Calculated properties

Calculations on orthorhombic Pt4Rh3 (Immm, #71) with r2SCAN yield a ħω_p of 7.16 eV, a √⟨v_F²⟩ of 4.30 ×10⁵ m/s, a ρλ of 4.81 ×10⁻¹⁶ Ω m², a lowest Drude plasma frequency of 6.87 eV, a maximum plasma frequency of 7.66 eV and a resistivity–mean free path product along the best axis of 4.07 ×10⁻¹⁶ Ω m².

With r2SCAN, we obtain for tetragonal LaMgSn6 (P4/mmm, #123) a reflectivity for light of wavelength 450 nm of 69 %, a reflectivity for light of wavelength 550 nm of 72 %, a reflectivity for light of wavelength 633 nm of 73 % and a reflectivity for light of wavelength 650 nm of 73 %.

Calculations on Rb2CaMnCl6 (Fm-3m) with HSE06 yield a computed E_g (direct) of 5.71 eV.

Calculations on orthorhombic AlTaZr2 (Pmmm, #47) with r2SCAN yield an average atomic basin volume of zirconium from Bader analysis of 16.9 Å3, an average atomic basin volume of tantalum from Bader analysis of 24.8 Å3 and an average atomic basin volume of aluminum from Bader analysis of 21.4 Å3.

With r2SCAN+rVV10, we obtain for triclinic C10H10Fe2O6Se2Sn (P-1, #2) an average Bader charge of Fe of 0.72 e, an average Bader charge of Sn of 1.62 e, an average Bader charge of H of 0.05 e, an average Bader charge of C of 0.38 e, an average Bader charge of O of -1.20 e and an average Bader charge of Se of -0.07 e.

With r2SCAN, we obtain for tetragonal CaLaMg (P4/nmm, #129) a J_s of 0.020 T and a spin polarisation P(E_F) of 5 %.

With r2SCAN, we obtain for tetragonal La2Pd4Sb3Zn (P-4m2, #115) an average atomic basin volume of lanthanum from Bader analysis of 23.0 Å3, an average atomic basin volume of palladium from Bader analysis of 21.2 Å3, an average atomic basin volume of zinc from Bader analysis of 15.8 Å3 and an average atomic basin volume of antimony from Bader analysis of 24.0 Å3.

Calculations on monoclinic GeSe3Te2Y6 (C2/m, #12) with r2SCAN+rVV10 yield an interband contribution to ε_2 at 3 eV of 5.7 and an interband contribution to ε_2 at 5 eV of 8.2.